DFT results

FeAl2Ge in P42/mnm, (111) surface, another cut by DFT-r2SCAN => surface energy 1.22 J/m²
Li4Ca2MgSi2N6 in No. 12, (10-1) slab by DFT-r2SCAN => surface energy 1.16 J/m²
V5Pd2Au4 in I4/mmm, (107) surface by DFT-r2SCAN => surface energy 1.63 J/m²
orthorhombic CaMnO3, (101) slab by r²SCAN+U (remark: may be polar) => surface energy 1.46 J/m²
MoFeGe in No. 216, (110) slab, nonmagnetic calculation by r²SCAN+rVV10 => surface energy 3.02 J/m²
MgVSiO4 in Imma, (110) surface by DFT-r2SCAN => surface energy 1.63 J/m²
Ti4N5 in No. 87, (130) slab by DFT-r2SCAN => surface energy 1.27 J/m²
Cs2NiAs2 in No. 63, (010) slab, nonmagnetic calculation by DFT-r2SCAN => surface energy 0.17 J/m²
TlCaCd4O(OH)6F5 in Pm, (20-1) surface by r²SCAN+rVV10 => surface energy 0.69 J/m²
Ba3Sn4Ge2 in No. 12, (201) slab by DFT-r2SCAN => surface energy 0.47 J/m²
W4Mo in I4/m, (121) surface by DFT-r2SCAN => surface energy 3.42 J/m²
B2 FeSi, (110) slab, nonmagnetic calculation by DFT-r2SCAN => surface energy 1.86 J/m²
InVO4 in No. 88, (001) slab by DFT-PBEsol => surface energy 0.55 J/m²
LaYCo2Ru2 in P-4m2, (001) surface by DFT-PBEsol => surface energy 1.71 J/m²
Tl3In2O5(OH)5 in Pnma, (010) surface by r²SCAN+rVV10 => surface energy 0.74 J/m²
LiBa3RuNb4O15 in P-1, (100) surface by DFT-r2SCAN => surface energy 0.82 J/m²
Cu3Sn in No. 51, (111) slab by DFT-PBEsol => surface energy 1.02 J/m²
CoBrF in No. 31, (140) slab by r²SCAN+rVV10 (remark: perhaps lowered by a distortion) => surface energy 0.13 J/m²
ScFeGe in No. 189, (11-20) slab by DFT-r2SCAN => surface energy 1.63 J/m²
CoRhAs in No. 62, (102) slab by DFT-PBEsol => surface energy 1.58 J/m²
hexagonal FeInO3 in P63/mmc, (11-20) surface by r²SCAN+U+rVV10 => surface energy 1.60 J/m²
Hg2AsBr in No. 122, (001) slab by r²SCAN+rVV10 => surface energy 0.20 J/m²
NaBaGeTaO6 in No. 216, (211) slab by DFT-r2SCAN => surface energy 1.08 J/m²
AgGe4As3 in P-43m, (110) surface by DFT-r2SCAN => surface energy 0.45 J/m²